We ran HSE on cubic titanium trialuminide and found that its density of states N(E) averaged over approximately E_F ± 0.4 eV is 0.445 states/eV per atom.